Computed values

[GW (G0W0@r²SCAN)] Cd2CaLi2Te4 in C2/m: calculated bandgap energy = 2.45 eV
[WC] MgBiS2Br in C2/m: calculated bandgap energy = 2.16 eV
[PBEsol+D3] β-GaS: calculated bandgap energy = 1.35 eV; vs measured: band gap 2.5 eV
[HSE06] SnSi3CGe3 in Pmm2: calculated bandgap energy = 0.61 eV
[GGA-PBEsol] LaLuCo2Si2 in Imma, +2.4% uniaxial strain along [100]: calculated bandgap energy = 0.00 eV
[DD-RSH-CAM] Pb2Sn2S2TeSe in Pm, -1.2% [100] uniaxial strain: calculated bandgap energy = 0.97 eV
[HISS] In3AlMg2O8 in R-3m, at the lattice parameters of Mg2AlGa3O8: calculated bandgap energy = 5.89 eV
[HSE06+D3(BJ)] Ti2SSe3 in Pm, -1.5% [100] uniaxial strain: calculated bandgap energy = 0.00 eV
[MS-B86bl] InCuNi2 in Fm-3m: calculated bandgap energy = 0.00 eV
[HSE06] Ca2IrH5 in I4mm: calculated bandgap energy = 1.60 eV
[HSE12] ScZrRuAu in P4mm, on the lattice of ScZrRuRh: calculated bandgap energy = 0.00 eV
[r²SCAN+rVV10] Ru3Nb2Ti in P4/mmm: calculated bandgap energy = 0.00 eV